DFT results

[PBEsol] ordered In0.2Ga0.2Al0.6N [R3m, #160]: atomic volume = 11.6 A^3/atom